With LAK on r²SCAN geometries, we obtain for an O atom (bonded to 3 In and 1 Zn at 1.98 to 2.30 Å) in a-In–Ga–Zn–O with cation ratio In:Ga:Zn = 5:1:6 (defect-free, quenched sample 6) (remark: such values missed their lab check; a learned potential made the glass; the sign means little, as η is near 1) a C_Q(¹⁷O) of 1.40 MHz.
With HSE06 on r²SCAN geometries, we obtain for an O atom (bonded to 2 In and 1 Ga; to 2 In, 1 Ga and 1 Zn without the defect; 3.03 Å from the defect) at interstitial H (charge -1; as H on metal; nearest metals Zn at 1.6 Å, Zn at 1.7 Å, Ga at 2.5 Å, Zn at 2.5 Å and Ga at 3.0 Å) in amorphous In-Ga-Zn oxide (In:Ga:Zn = 2:1:3) (remark: such values missed their lab check; a learned potential made the glass; usually not the lowest form at this charge; the sign means little, as η is near 1) a C_Q(¹⁷O) of 4.37 MHz.
With r²SCAN, we obtain for an O atom (bonded to 1 Ga and 3 Zn; 2.71 Å from the defect) at an O vacancy holding one H (charge +1; as H on metal; the missing O was bonded to 1 In, 1 Ga and 2 Zn; nearest metals In at 2.0 Å, Zn at 2.1 Å, Zn at 2.3 Å, Ga at 2.5 Å and In at 3.6 Å) in a-In–Ga–Zn–O with cation ratio In:Ga:Zn = 3:2:1 (remark: such values missed their lab check; a learned potential made the glass; includes a lasting rearrangement of the glass) a C_Q(¹⁷O) of -2.38 MHz and a η (EFG) of 0.72.
Calculations on an O atom (neighbours Zn at 1.99 Å (which has 4 O), Zn at 2.01 Å (3 O), In at 2.10 Å (4 O), Zn at 2.32 Å (4 O); 2.94 Å from the defect) at interstitial H (charge -1; as H on metal; nearest metals Zn at 1.6 Å, In at 2.0 Å, In at 2.7 Å, Zn at 2.7 Å and Zn at 2.8 Å) in amorphous In-Zn oxide (In:Zn = 1:1) with HSE06 on r²SCAN geometries (remark: such values missed their lab check; a learned potential made the glass; usually not the lowest form at this charge; includes a lasting rearrangement of the glass) yield a C_Q(¹⁷O) of 4.01 MHz and a η (EFG) of 0.40.